Computed values

[PBEsol+D3] CaBiBO4 [C2/m]: mean atomic volume = 12.2 Å3/atom